First-principles data

TlBeCl$_{3}$ (space group Pnma, orthorhombic) was studied in r2SCAN meta-GGA, where its density equals 4.18 g/cm³, its energy above competing phases equals 58 meV/atom and its cohesive energy equals 3.40 eV/atom.
hexagonal K3Bi (space group P63/mmc) was studied in DFT (PBE), where its density equals 2.90 g/cm³, its energy above competing phases equals -167 meV/atom, its cohesive energy equals 1.67 eV/atom and its states at Fermi level equals 0.02 per eV per atom. Experimentally, it has a density of 2.98 g/cm³ (hexagonal, calculated (X-ray) density).
Within r2SCAN+U, Ca$_{2}$CrReO$_{6}$ (space group P2$_{1}$/c, monoclinic) is found to have a density of 6.13 g/cm³, an energy above competing phases of -5 meV/atom and a states at Fermi level of 0.13 per eV per atom.
Within r2SCAN meta-GGA, TlCu(BF4)F2 (space group P21/m) is found to have a density of 4.97 g/cm³, an energy above competing phases of 44 meV/atom and a cohesive energy of 4.39 eV/atom.
Ce$_{3}$Y$_{4}$O$_{12}$ (space group P$\bar{1}$, triclinic) (spin-restricted) was studied in r2SCAN meta-GGA, where its density equals 5.86 g/cm³ and its cohesive energy equals 7.07 eV/atom.
Lu2NiSn6 (space group Cmmm) was studied in r2SCAN meta-GGA, where its density equals 8.86 g/cm³, its cohesive energy equals 4.05 eV/atom and its states at Fermi level equals 0.31 per eV per atom.
Within r2SCAN+rVV10, PdBi2 (space group I4/mmm) is found to have a density of 11.79 g/cm³, an energy above competing phases of 40 meV/atom, a cohesive energy of 3.35 eV/atom and a states at Fermi level of 0.42 per eV per atom. In the lab, it shows a density of 11.87 g/cm³ (β, X-ray density).
Within r2SCAN meta-GGA, Rb2NaLaSb2 (space group P-4m2) is found to have a density of 3.89 g/cm³, an energy above competing phases of 12 meV/atom and a cohesive energy of 2.80 eV/atom.
Within r2SCAN meta-GGA, La$_{2}$ZnTiO$_{6}$ (lanthanum zinc titanate) (space group R$\bar{3}$, rhombohedral) is found to have a density of 6.59 g/cm³, an energy above competing phases of 10 meV/atom and a cohesive energy of 6.36 eV/atom.
Within r2SCAN meta-GGA, KBaTe$_{4}$ (space group I422, tetragonal) is found to have a density of 4.88 g/cm³, a cohesive energy of 3.04 eV/atom and a states at Fermi level of 0.231 per eV per atom.
double perovskite barium indium tantalate was studied in r2SCAN meta-GGA, where its density equals 7.73 g/cm³, its energy above competing phases equals -87 meV/atom and its cohesive energy equals 6.13 eV/atom.
Rb$_{2}$Te (rubidium telluride) (space group R$\bar{3}$, rhombohedral) was studied in r2SCAN+rVV10, where its density equals 2.77 g/cm³, its energy above competing phases equals 130 meV/atom and its cohesive energy equals 2.46 eV/atom. When Rb2Te (phase not stated) is measured, the density is 3.62 g/cm³ (pycnometric).
Li$_{2}$C$_{2}$O$_{4}$ (lithium oxalate) (space group P2$_{1}$/c, monoclinic) was studied in r2SCAN meta-GGA, where its density equals 2.27 g/cm³, its energy above competing phases equals 65 meV/atom and its cohesive energy equals 5.43 eV/atom.
KCuMnF$_{6}$ (space group C2/c, monoclinic) was studied in r2SCAN meta-GGA, where its density equals 3.31 g/cm³, its energy above competing phases equals 30 meV/atom and its cohesive energy equals 4.05 eV/atom.
Within r2SCAN meta-GGA, Ag$_{3}$SbS$_{4}$ (space group P$\bar{4}$3m, cubic) is found to have a density of 4.91 g/cm³, an energy above competing phases of 33 meV/atom and a cohesive energy of 3.03 eV/atom.
Within r2SCAN meta-GGA, RbScOsO6 (space group P312) is found to have a density of 4.56 g/cm³ and a cohesive energy of 5.24 eV/atom.
Within r2SCAN meta-GGA, YNiPt$_{2}$ (space group Cmcm, orthorhombic) is found to have a density of 13.16 g/cm³, an energy above competing phases of 122 meV/atom, a cohesive energy of 5.82 eV/atom and a states at Fermi level of 0.63 per eV per atom.
CsSr2Br4Cl (space group I4/mcm) was studied in r2SCAN+rVV10, where its density equals 4.21 g/cm³, its energy above competing phases equals 25 meV/atom and its cohesive energy equals 3.92 eV/atom.
FeVO3 (space group C2/m) was studied in r2SCAN meta-GGA, where its density equals 5.04 g/cm³, its cohesive energy equals 5.72 eV/atom and its states at Fermi level equals 0.405 per eV per atom.
Cr(SO$_{4}$)(OH) (space group Cc, monoclinic) was studied in DFT (PBE), where its density equals 3.14 g/cm³, its energy above competing phases equals -1 meV/atom and its cohesive energy equals 4.59 eV/atom.
Within r2SCAN meta-GGA, La2PdIn8 (space group P4/mmm) is found to have a density of 7.70 g/cm³, an energy above competing phases of -11 meV/atom, a cohesive energy of 3.41 eV/atom and a states at Fermi level of 0.43 per eV per atom.
SrCaCo$_{2}$O$_{5}$ (space group Pmmm, orthorhombic) was studied in r2SCAN meta-GGA, where its density equals 5.05 g/cm³ and its cohesive energy equals 5.16 eV/atom.
Within r2SCAN meta-GGA, Hf$_{2}$V$_{4}$H$_{11}$ (space group R3, rhombohedral) is found to have a density of 7.92 g/cm³, an energy above competing phases of 83 meV/atom, a cohesive energy of 3.64 eV/atom and a states at Fermi level of 0.36 per eV per atom.
Within r2SCAN+U, Ni$_{3}$Si$_{8}$O$_{19}$ (space group P1, triclinic) is found to have a density of 2.71 g/cm³ and an energy above competing phases of 91 meV/atom.